{"formula": "ScLuAl2O6", "sg": "I-42m", "xc": "r2SCAN meta-GGA", "electron band mass [m_e]": 1.29}
{"formula": "Al4P3As", "sg": "R3m, #160", "case": "uniaxially strained by -0.5% along [11-20]", "xc": "GGA-PBEsol", "remark": "doubtful", "electron band mass [m_e]": 0.32}
{"formula": "La2Si2O7", "sg": "P2_1/m, #11", "case": "+0.5% (001) biaxial strain", "xc": "GGA-PBEsol", "remark": "doubtful: two programs disagree under PBEsol", "electron band mass [m_e]": 0.72}
{"formula": "W2Se3Te", "sg": "Pmn2_1, #31", "xc": "DFT-LDA", "remark": "doubtful", "electron band mass [m_e]": 0.44}
{"formula": "B3NP2", "sg": "Imm2", "xc": "DFT-LDA", "remark": "doubtful", "electron band mass [m_e]": 0.39}
{"formula": "mercury manganese oxide (Hg2Mn3O8)", "sg": "C2/m, #12", "xc": "WC", "electron band mass [m_e]": 1.49}
{"formula": "Pb3ZrSn2O9", "sg": "Pmm2", "xc": "r²SCAN+rVV10", "electron band mass [m_e]": 0.41}
{"formula": "lead niobium oxide (Pb4Nb2O9)", "sg": "P-3m1, #164", "xc": "r2SCAN meta-GGA", "remark": "doubtful: the result may have an error that comes from the set-up or the analysis", "electron band mass [m_e]": 0.54}
{"formula": "TiO2-II", "case": "+1.5% (100) biaxial strain", "xc": "GFN1-xTB (tight binding)", "remark": "doubtful", "electron band mass [m_e]": 4.47, "expt.": "unstrained TiO2 (anatase, I41/amd): electron mass 1 m_e (single crystal)"}
{"formula": "CaAl2HfO6", "sg": "P4/mmm", "case": "on the lattice of SrAl2HfO6", "xc": "GGA-PBE", "electron band mass [m_e]": 0.60}
{"formula": "indium yttrium aluminum nitride (In2YAl3N6)", "sg": "Cm, #8", "case": "+1% (001) biaxial strain, out-of-plane dimension fixed", "xc": "GGA-PBEsol", "electron band mass [m_e]": 0.20}
{"formula": "TaNbAs2O10", "sg": "Pm, #6", "case": "at the lattice parameters of TaNbV2O10", "xc": "mBJ", "electron band mass [m_e]": 0.48}
{"formula": "WMoO6", "case": "sheet", "xc": "GGA-PBEsol", "electron band mass [m_e]": 0.47}
{"formula": "GaAlN2", "sg": "P3m1", "case": "-1% biaxial strain in the (0001) plane", "xc": "GGA-PBE", "electron band mass [m_e]": 0.23}
{"formula": "Ba2BiTaO6", "sg": "R-3", "case": "-1% uniaxial strain along [1-100]", "xc": "GGA-PBE", "remark": "doubtful: the cells may differ in a second way, such as a distortion that only some of them made, so their differences needn't come from the stated change", "electron band mass [m_e]": 0.49}
{"formula": "Sn4Se5S3", "sg": "Cm, #8", "case": "-1% (010) biaxial strain", "xc": "GGA-PBEsol", "remark": "doubtful: the gap is so narrow that the bands may be inverted", "electron band mass [m_e]": 0.32}